Simulation summary

When B4PN3 (Imm2) is calculated with GFN1-xTB (tight binding) (remark: doubtful: the cell and its end members may not have kept one structure), the energy of mixing ΔE_mix (reference states: BN and BP, both in space group Fmm2) is 241.1 meV atom⁻¹.